First-principles data

HSE06 run on AlGaSe3, neutral V_{Se} (next to 2 Al and 1 Ga) in a sheet, 60-atom host supercell (remark: doubtful) finished: electron affinity χ = 3.9 eV